Calculated properties

orthorhombic silver selenate in Fddd, no. 70 / r2SCAN+rVV10 / bulk modulus 72 GPa
monoclinic tetraphosphorus hexasulfide in P21/m, no. 11 / r2SCAN+D4 / bulk modulus 11 GPa
rhombohedral MgHgTe2 in R3m, no. 160 / DFT-r2SCAN / bulk modulus 39 GPa
monoclinic yttrium disulfide in C2/m, no. 12 / DFT-r2SCAN / bulk modulus 76 GPa